Computed values

At the optB88-vdW//rev-vdW-DF2 level, the bond-breaking step that turns adsorbed AlHF2 into adsorbed AlHF plus fluorine adatom on Al/Ir-terminated IrAl(110) (remark: the same calculation in rev-vdW-DF2 missed its lab check; the saddle has no imaginary mode on a rigid slab) shows a transition-state energy referenced to the vapour-phase reactant of -1.81 eV.
According to DFT-r2SCAN, CaF2(110) surface [Fm-3m] (fluorite-type structure, 15.4 Å slab, with a stepped cut in a cell of 3.84 × 10.87 Å, for the outermost F atom) has a Bader charge of -0.86 e and a minimum F-Ca distance of 2.353 Å.
At the ωB97M-V/C-PCM//B3LYP-D4 level, the splitting of the Ge-H bond of the SiGe model compound Ge(SiH3)2(OH)-H by the F⁻ anion in water (3 further explicit waters, etchant at 1 mol/L, associative path) (remark: this method missed its lab check) shows a G(reactant complex) − G(separated reactants) at 25 °C of 25.7 kJ mol⁻¹, a Gibbs free energy change for forming the intermediate adduct from the separated reactants at 25 °C of 34.8 kJ mol⁻¹, a free-energy change at 25 °C on going from the separated reactants to the second transition state (in which Ge–H breaks and 2 H transfers occur) of 134.5 kJ mol⁻¹ and a ΔGPC relative to isolated reactants (T = 25 °C) of 21.2 kJ mol⁻¹.
At the transition-state theory on optB88-vdW//r2SCAN+rVV10 level, H2 adsorbed on a full inhibitor layer of butylphosphonic acid (bound by BuPO3H2 + OH* → PC4H10O3* + H2O; 4.5 per nm²) on hydroxylated (-111) surface of monoclinic ZrO2, with 4.5 bridging OH groups per nm² (1.33 nm² cell) (remark: r2SCAN+rVV10 missed its lab check on layers' densities and losses; the reference surface relaxed to a lower form) shows an Arrhenius activation energy of molecular desorption at 250 °C of 0.01 eV, a log10 of the molecular desorption rate constant in s⁻¹ at 150 °C of 11.5, a log10 of the molecular desorption rate constant in s⁻¹ at 250 °C of 11.5, a log10 of the molecular desorption rate constant in s⁻¹ at 350 °C of 11.5 and a log10 of the molecular desorption rate constant in s⁻¹ at 450 °C of 11.5.
According to DFT-PBEsol, the band of the Si-H stretch of SiH2 bonded to I and O (2 modes per cell) at the reacting site after the step O-H* + SiH2I2 → O-SiH2I* + HI on amorphous SiO2 with 4.1 OH per nm² (1.5 nm² cell) (remark: not checked against measurements; one small patch, and a learned potential made the glass; the product may have lower forms) has an IR intensity per cell from the dynamic dipole normal to the surface of 32 km/mol.
At the r2SCAN on r2SCAN+rVV10 geometries level, an N atom (in C11H24N3Zr, which has no bond to the surface; bonded to 2 C and Zr; one of 2 alike) of reacted ZrCp(NMe2)3 (turned into C11H24N3Zr (with H from the slab, with no bond to the surface)) on Ru(0001), with a full layer of H in fcc hollows (coverage 0.99 per nm²) (remark: other products may be lower) shows a ground-state Bader charge of N of -1.28 e and a max–min spread in initial-state N 1s chemical shifts among like atoms of 0.10 eV.
At the DFT-r2SCAN level, an O atom (bonded to 4 In at 2.07 to 2.28 Å) in a-In2O3 (defect-free, quenched sample 4) (remark: such values missed their lab check; a learned potential made the glass) shows a ¹⁷O quadrupolar coupling constant C_Q of 3.41 MHz and an asymmetry parameter of the nuclear quadrupole interaction of 0.42.
At the ωB97M-V//ωB97X-D3(BJ) level, the gas-phase oxidative addition WCp2 + H2O → WHCp2(OH) (remark: this method missed its lab check on activation energies; strong spin-orbit coupling is left out) shows a singlet TS enthalpy relative to isolated reactants (T = 298 K) of 28.6 kJ mol⁻¹.
According to r2SCAN+rVV10, TiCl4 adsorbed on bare Rh(111) (coverage 1.01 per nm², intact) has a shortest bond length between an Cl atom of the adsorbate and an Rh atom of the surface of 2.46 Å, a shortest bond length between an Ti atom of the adsorbate and an Rh atom of the surface of 2.12 Å and a largest change in Ti–Cl bond distance upon adsorption of 0.283 Å.
At the DFT-r2SCAN level, a two-Si-backed N dangling-bond trap near Si3N4 on polar-face GaN (2.4 Å into the amorphous Si3N4 from interface 2, the N face, (000-1), of GaN against Si3N4, total charge 0, reaction: N-H + H′2 → N-H′ + HH′) (remark: one path at one site in one model; an end point may not be fully relaxed; not checked against measurements) shows a relative energy of the final state (zero = neutral passivated site alone + H2 gas) of 0.37 eV.
According to r2SCAN-D4/SMD//B3LYP-D4, the hydrolysis of the Si-Si bond in SiH2(OH)-SiH2SiH3 (a cluster model of silicon) in aqueous solution (3 further explicit waters, in pure water, direct path with no adduct) (remark: this method missed its lab check) has a G(reactant complex) − G(separated reactants) at 25 °C of 10.9 kJ mol⁻¹, a free-energy barrier from the infinitely separated reactants to the first TS at 25 °C (Si–O bond formation, Si–Si bond rupture and H transfer) of 89.2 kJ mol⁻¹, a relative Gibbs energy ΔG of the intermediate (bond cleaved, incoming group bound to the central atom, 25 °C, separated reactants as zero) of 58.1 kJ mol⁻¹, a ΔG(TS2, 2 H transfers) vs. separated reactants at 25 °C of 56.0 kJ mol⁻¹ and a ΔGPC relative to isolated reactants (T = 25 °C) of -79.0 kJ mol⁻¹.
According to r2SCAN-D4//ωB97X-D3(BJ), the gas-phase dissociative ionization e⁻ + AlMe2(OH2) → AlMe(OH2) + CH3⁺ + 2 e⁻ (remark: not checked against measurements) has an Eth (thermochemical, 0 K) of 12.37 eV.
At the rev-vdW-DF2 level, interstitial fluorine just below the silicon-terminated (110) surface of Mo3Si (1.5 F atoms/nm², most stable site 2.15 to 4.3 Å deep) (remark: this method missed its lab check on pure metals) shows a formation energy of absorbed fluorine from HF(g) with ½ H2(g) as byproduct (negative means exothermic) of 4.13 eV and a ΔE relative to on-surface F of 5.29 eV.
According to optB88-vdW//rev-vdW-DF2, the reaction Ni(dmap)2* + O* → Ni(CH3N(CH2)CH2CH(CH3)O)(dmap)* + OH* on Ni(111) (dmap: 1-dimethylamino-2-propoxide) (remark: this method puts whole depositions too far uphill) has a ΔE of reaction with adsorbates at infinite separation of -0.02 eV.
According to DFT-r2SCAN, an In atom (neighbours O at 2.06, 2.07, 2.18, 2.22 and 2.27 Å; nearest metal Ga at 3.07 Å; 5.11 Å from the defect) at an O vacancy (charge +1; the missing O was bonded to 1 In, 2 Ga and 1 Zn; nearest metals Ga at 1.9 Å, Ga at 2.1 Å, In at 2.3 Å, Zn at 2.5 Å and Ga at 2.9 Å) in amorphous InGaZnO4 of low density (4.75 g/cm³) (remark: not checked against measurements; a learned potential made the glass; this method's Ga and In couplings were 30 to 70% too small in two measured radicals; the isotropic part lacks core polarization; this form is never the stable one in HSE06) has a ¹¹⁵In isotropic hyperfine coupling constant of 166 MHz, an A_min(¹¹⁵In) (hyperfine principal value of smallest magnitude) of 163 MHz, an intermediate-magnitude principal value of the ¹¹⁵In hyperfine tensor of 164 MHz and a principal ¹¹⁵In hyperfine coupling constant of greatest magnitude of 170 MHz.
At the B2GP-PLYP-D3(BJ)//ωB97X-D3(BJ) level, dissociative ionization of gas-phase CHFBrI by electron impact to give CHBrI⁺ + F + 2e⁻ (remark: this method's mean absolute error is over its lab check's limit) shows an Eth (thermochemical, 0 K) of 12.27 eV.
According to HSE06 on r2SCAN+rVV10 geometries, an M-phase (P21/c) HfO2 (001) film with 6 layers of metal ions and vacuum on both sides (in-plane lattice relaxed, with areas as cut, bare) (remark: not checked against measurements; the k-mesh can miss a band edge) has an Eea relative to the bulk conduction-band edge (mean of both sides) of 3.13 eV.
At the DFT-r2SCAN level, the polar Pca2₁ phase of ZrO2 with 3.12 cat.% Al and F on 1.56% of anion sites (stress-free, one quasi-random Zr31AlO63F cell, single domain, axis 1 the long one and 3 along the polarization as counted from fluorite) (remark: not checked against measurements) shows a piezoelectric coefficient d33 of -1.7 pm/V, a piezoelectric coefficient d31 of -5.0 pm/V, a piezoelectric coefficient d32 of -2.9 pm/V, a piezoelectric coefficient d15 of -5.0 pm/V, a piezoelectric coefficient d24 of 8.6 pm/V and a film piezoelectric modulus d33,f under substrate clamping, along c of -3.91 pm/V.
According to DFT-PBEsol, the C_{i} defect in LuAl2 [Fd-3m] (remark: not checked against measurements) has a relative formation energy of C (most stable site = 0) under extreme Al-rich conditions, at which a native defect forms at no energy cost of 0.00 eV, a relative formation energy of C (most stable site = 0) under extreme Lu-rich conditions, at which a native defect forms at no energy cost of 0.00 eV and a defect formation energy relative to the lowest-energy C site, with chemical potentials halfway between their extremes of 0.00 eV.
According to PBEsol + dilute-defect thermodynamics, NiSi [Pnma] (0.2 at.% excess Si) (remark: the same calculation in r2SCAN missed its lab check on diffusion in compounds) has an effective diffusion activation energy, Si vacancy mechanism, c direction, 300 °C, including vacancy formation and migration of 4.35 eV, an apparent activation energy for diffusion parallel to c by the Ni interstitial mechanism at 300 °C, formation and migration energies combined of 4.48 eV and an apparent activation energy for diffusion parallel to c by the Si interstitial mechanism at 300 °C, formation and migration energies combined of 2.81 eV.
According to HSE06+rVV10 on r2SCAN+rVV10 geometries, 1H-MoS2 monolayer, free-standing, with one top-side S point vacancy and one Ta atom (remark: the same calculation in r2SCAN+rVV10 missed its lab check) has an ETS (through-sheet penetration, free atom = 0) of -2.72 eV and an energy at the top of the pass-through path measured from the adatom state on the pristine monolayer of 0.21 eV.
At the LAK on r2SCAN geometries level, an O atom (of a hydroxyl; neighbours Ga at 1.97 Å (which has 5 O), Zn at 2.10 Å (4 O), Zn at 2.21 Å (4 O); H at 0.971 Å; 0.97 Å from the defect) at interstitial H (charge +1; as a hydroxyl; nearest metals Ga at 2.3 Å, Zn at 2.4 Å, Zn at 2.5 Å, Zn at 2.6 Å and In at 3.1 Å) in amorphous In-Ga-Zn oxide (In:Ga:Zn = 1:1:2) (remark: such values missed their lab check; a learned potential made the glass) shows a ¹⁷O quadrupolar coupling constant C_Q of -5.91 MHz and an asymmetry parameter of the nuclear quadrupole interaction of 0.38.
At the transition-state theory on r2SCAN+rVV10 level, the reaction Si-N + H2 → Si-H + H-N of one molecule with one Si-N bond in Si2N2O (amorphous) (at one 1.77 Å bond picked for a low transition state, with the attacked Si bonded to 4 N, and the leaving N to 3 Si at angles of 120° and 132° to the bond) (remark: not checked against measurements; a learned potential made the glass; other bonds change too; may be several orders of magnitude too high; the highest of 2 saddles; rough, as the saddle's unstable mode wasn't resolved; no tunnelling or back reaction) shows a common logarithm of the rate constant in s⁻¹ at T = 25 °C, given a molecule neighboring the bond of -1.4 and a log10 of the reaction rate per bond in s⁻¹ at 25 °C, in equilibrium with the gas at 1 bar of -17.6.
According to r2SCAN+rVV10 + harmonic transition-state theory on rescaled r2SCAN geometries and vibrations, H_{i} migration in Ta2C [P-3m1] (no tunneling, in the fastest direction, within the (001) plane) (remark: not checked against measurements) has a log₁₀ D (D in m²/s) at 100 °C of -12.6, a log₁₀ D (D in m²/s) at 400 °C of -9.8, a log₁₀ D (D in m²/s) at 800 °C of -8.5, a diffusion activation energy Q (from the slope of the Arrhenius plot at 400 °C) of 0.47 eV and a log₁₀[D₀/(m² s⁻¹)] at 400 °C of -6.3.
At the LAK on r2SCAN geometries level, 4H-SiC (P63mc) with Ga on 2.08% of the C sites (1.0×10²¹ cm⁻³) (periodic array of neutral dopants, site beside 4 Si (hexagonal), at the undoped r2SCAN lattice, site symmetry 3m, no spin-orbit coupling) (remark: not checked against measurements; another form is close in energy, and other methods may prefer it; the valence band edge is ill-defined) shows a computed mean energy of the second-lowest minority-spin impurity band in the gap (above the valence band edge) of 1.18 eV, a computed bottom of the second-lowest minority-spin impurity band in the gap (above the valence band edge) of 1.10 eV, a computed top of the second-lowest minority-spin impurity band in the gap (above the valence band edge) of 1.26 eV, a filling of the second-lowest minority-spin impurity band in the gap of 50 %, a share on Ga of the second-lowest minority-spin impurity band in the gap of 31 % and a weight of the second-lowest minority-spin in-gap impurity band on the atoms neighboring Ga of 27 %.
At the PBE0-D3(BJ)//ωB97X-D3(BJ) level, the gas-phase dissociative ionization e⁻ + Ge(vinyl)4 → Ge(vinyl)3 + C2H3⁺ + 2 e⁻ (remark: not checked against measurements) shows an Eth (thermochemical, 0 K) of 12.19 eV.
At the PBEsol ΔSCF on r2SCAN+rVV10 geometries level, a surface Ti atom (bonded to 8 Si, and to C of the adsorbate; level with the adsorbate-free surface's top heavy atom) beside intact adsorbed pyridine on clean (001) face of TiSi2 in the C54 structure (coverage 0.64 per nm²) (remark: its lab check passed, but had no case like this; the thin slab distorts; the surface is metastable, as it has a lower form) shows a ΔBE(Ti 2p3/2) vs. the substrate peak of 0.47 eV.
At the r2SCAN+rVV10 level, the reaction O-H* + Ru(tmm)(CO)3 → O-Ru(CO)3(tmm·H)* (Ru(tmm)(CO)3 = tricarbonyl(trimethylenemethane)ruthenium) at a full inhibitor layer of trimethoxy(propyl)silane (bound by Si(nPr)(OMe)3 + H* → SiC5H13O2* + CH4O; 2.0 per nm²), less one molecule per cell, on amorphous WO3 with an OH density of 4.1 nm⁻², as a model of native W oxide (1.46 nm² cell) (remark: an unconfirmed saddle; one patch of a glass that a learned potential made) shows a Bader charge of the reacting O atom at the transition state of -1.00 e, a Bader charge of the reacting H atom at the transition state of 0.40 e, a Bader charge of the reacting Ru atom at the transition state of 0.93 e and a Bader charge of the reacting C atom at the transition state of -0.31 e.
At the ωB97M-V//ωB97X-D3(BJ) level, the gas-phase dissociation ScEtCl2⁻ (rearranged) → ScEtCl⁻ + Cl (remark: not checked against measurements) shows a reaction energy for dissociation at 0 K of 5.61 eV.
At the optB88-vdW//rev-vdW-DF2 level, Hf(NH2)Cl3* → HfCl3* + NH2* on Hf/N-terminated HfN(100) (remark: this method puts whole depositions too far uphill; the program warned about an electronic state) shows a ΔE of reaction with adsorbates at infinite separation of 1.38 eV.
At the DFT-r2SCAN level, an O atom (bonded to 3 In and 1 Zn; 3.41 Å from the defect) at an O vacancy (charge +2; the missing O was bonded to 2 In, 1 Ga and 1 Zn; nearest metals Zn at 2.0 Å, In at 2.3 Å, In at 2.4 Å, Ga at 2.5 Å and Ga at 2.7 Å) in a-In–Ga–Zn–O with cation ratio In:Ga:Zn = 4:2:3 (remark: not checked against measurements; a learned potential made the glass; without the cell's charged background, about 0.2 eV higher per unit of positive charge; with the core hole its sign may differ) shows an O 1s binding energy shift in the initial-state approximation, relative to the O mean in the pristine film of -0.36 eV and an initial-state oxygen 1s core-electron binding energy minus that of the same atom without the defect of -0.09 eV.
According to HSE06 on r2SCAN geometries, a Zn atom (bonded to 4 O; 2.81 Å from the defect) at an O vacancy (charge +2; the missing O was bonded to 4 Zn; nearest metals Zn at 2.4 Å, Zn at 2.5 Å, Zn at 2.5 Å, Zn at 2.6 Å and Zn at 2.8 Å) in a-In-Zn-O (cation ratio In:Zn = 1:3) (remark: such values missed their lab check; a learned potential made the glass; the sign means little, as η is near 1) has a ⁶⁷Zn quadrupole coupling C_Q (eQV_zz/h) of -22.0 MHz.